Simulation summary

Calculations on the recoil ejection of Si from the surface of α-cristobalite SiO2(101) with 4.9 single silanols per nm², then modified (OH replaced by Cl: 1.2 per nm²) (30.48 eV Si recoil perpendicular to and away from the surface, site 2.77 Å below the outermost atom, 4 Si–O surface bonds, cell area 1.63 nm², 0 K, one run) with r²SCAN molecular dynamics yield a vertical rise Δz of Si at 3.81 fs of 0.54 Å, a vertical rise Δz of Si at 7.98 fs of 1.07 Å, a vertical rise Δz of Si at 11.64 fs of 1.51 Å, a vertical rise Δz of Si at 16.37 fs of 2.03 Å, a vertical rise Δz of Si at 21.75 fs of 2.55 Å and a vertical rise Δz of Si at 27.96 fs of 3.07 Å.

With rev-vdW-DF2, we obtain for an ordered monolayer of the phosphonic acid C7H9O3P (R-PO(OH)2 → RPO3H* + ½ H2, R = benzyl) on clean molybdenum (110) surface (molecules packed at 3.58 per nm², 1 to a cell) an average number of bonds to the surface of 3 per molecule and an average O(molecule)–Mo(surface) bond distance of 2.25 Å.

With optB86b-vdW on r²SCAN geometries, we obtain for Bi solute in IrO2 (space group P42/mnm, No. 136) (chemical-potential range limited by precipitation of the pure elements or by vacancies forming spontaneously, without other compounds as competing phases) (remark: the same calculation in r2SCAN missed its lab check) an equilibrium activation energy for diffusion by the Ir vacancy mechanism, relative to its most stable site (Ir-rich limit) of 7.16 eV and an equilibrium activation energy Q for diffusion via Ir vacancies in the O-rich limit, measured from its lowest-energy site of 4.32 eV.

With TASK on r²SCAN geometries, we obtain for anatase TiO2 (I41/amd) with H on 3.12% of the O sites (1.8×10²¹ cm⁻³) (periodic array of neutral dopants, at the undoped r2SCAN lattice, no spin-orbit coupling) (remark: the same calculation in HSE06 missed its lab check) a calculated ΔEg (undoped host, same electron density, jellium background) of 0.104 eV, an optical mass of the pristine host at the same free-electron density with compensating jellium of 1.13 m_0 and an unscreened plasma frequency of the undoped host with the same number of electrons in a jellium background of 1.50 eV.

Calculations on ferroelectric orthorhombic (Pca2_1) Hf0.5Zr0.5O2(001) sandwiched between short-circuited Ni(001) electrodes (tFE = 8 cation layers, ordered alloy, Ni (FCC) strained to match the FE, single domain, abrupt metal/FE interfaces, P = 0 for cubic fluorite) with LDA on r²SCAN+rVV10 geometries (remark: the same calculation in r2SCAN+rVV10 missed its lab check; includes any change in the interface's bonding) yield an n-type SBH difference between polarization states (away from minus toward the electrode) of -0.43 eV.

Calculations on an O atom (bonded to 2 In and 1 Ga; 2.98 Å from the defect) at an O vacancy holding one H (charge +1; as H on metal; the missing O was bonded to 3 In and 1 Ga; nearest metals In at 2.1 Å, In at 2.1 Å, Ga at 2.4 Å, In at 2.6 Å and In at 3.6 Å) in a-InGaO (In:Ga = 3:1) with r2SCAN (remark: not checked against measurements; a learned potential made the glass; without the cell's charged background, about 0.2 eV higher per unit of positive charge; with the core hole its sign may differ) yield an initial-state O 1s core-level binding energy shift relative to the O average in the defect-free film of 0.38 eV and a change in the atom's initial-state O 1s binding energy on introducing the defect of -0.02 eV.

Calculations on the reaction Zn(TMEDA)* + 2 F* → ZnF2(TMEDA)(g) (TMEDA = tetramethylethylenediamine) at the added Zn atom (originally bonded to 5 F) on ZnF2(110) carrying one additional ZnF2 formula unit (simulation cell with a 1.65 nm² cross-section parallel to the surface) with RPBE//r²SCAN+rVV10 (remark: not checked against measurements) yield an E_des of the etch product of 1.35 eV.

Calculations on an In atom (neighbours O at 2.04, 2.09, 2.11, 2.13 and 2.24 Å; nearest metal Ga at 2.90 Å; 3.34 Å from the defect) at an O vacancy with one H 3.9 Å away (charge 0; as H on metal; the missing O was bonded to 1 In and 2 Ga; the metals nearest to the vacant site are Ga at 1.8 Å, In at 1.8 Å, Ga at 2.3 Å, In at 3.3 Å and Ga at 3.5 Å) in a-InGaO (In:Ga = 1:5) with HSE06 on r²SCAN geometries (remark: not checked against measurements; a learned potential made the glass; this method's Ga and In couplings were 30 to 70% too small in two measured radicals; the isotropic part lacks core polarization; this form is never the stable one in HSE06) yield an isotropic part of the ¹¹⁵In hyperfine tensor of -39.0 MHz, a principal hyperfine parameter Aii of ¹¹⁵In (smallest in magnitude) of -37.5 MHz, a second-strongest principal hyperfine coupling to the indium-115 nucleus of -39.1 MHz and a ¹¹⁵In A-tensor principal value (largest by absolute value) of -40.3 MHz.

Calculations on interstitial C in ZrB2 (space group P6/mmm) (most stable site, C next to 2 B, C taken from CH4 with release of H2) with r²SCAN+rVV10 on rescaled r²SCAN geometries (remark: not checked against measurements) yield an E_sol (no ZPE) of 5.77 eV and a solution energy including r2SCAN zero-point energy of 5.25 eV.

With HSE06, we obtain for a nearest-neighbor Sn_Ga–H_i pair in wurtzite GaN (space group P63mc, No. 186) (charge +1, spin 1/2, about Cs symmetry, nucleus: N with 3 Ga at 1.95 to 1.97 Å and 1 Sn at 2.08 Å, 2.08 Å from the atom with the most spin) (remark: this charge is never the stable one) a p-projected spin magnetization within the atom's PAW sphere of 0.084 electrons.

With PBEsol, we obtain for the band of the bend of OH bonded to two Hf (the 3rd highest in wavenumber of 5 such; one mode per cell) at the reacting site after the step O-H* + (O)2HfCl2* → (O)3HfCl* + HCl (earlier: HfCl4 binds at O-H and loses Cl as HCl, then the grafted group loses Cl as HCl to another O-H; one surface proton had also moved) on (001) facet of monoclinic HfO2 hydroxylated to 7.6 bridging OH sites per nm² (cell covering 1.1 square nanometres) (remark: not checked against measurements; the product may have lower forms) an infrared intensity I⊥ (per cell, field perpendicular to the surface plane) of 1.6 km/mol.

Calculations on Mg-Hf codoped zincblende AlN with 12.5% and 12.5% of the cations replaced, respectively (no applied stress, one SQS realization with cell contents Al36Mg6Hf6N48) with HSE06 on r²SCAN+rVV10 geometries (remark: not checked against measurements) yield a valence-band maximum relative to that of the wurtzite phase, aligned at the anions of -0.21 eV and a ΔEc relative to wurtzite (anion-aligned) of -0.30 eV.